Crystal & Space group & Functional & Volume [Å³ per atom] \\
\hline
BaRh4Sn6 & I-42m & r²SCAN & 22 \\
Ga2AlInSe6 & Cm & rev-vdW-DF2 & 25 \\
MgCuP & P$\bar{6}$2m & PBEsol & 14 \\
FeCoPt & I4mm & PBEsol & 12 \\